Simulation summary

Task: estimate the GGA-PBEsol result for TaWCo6 [P4/mmm].
Answer: volume 11 Å³/atom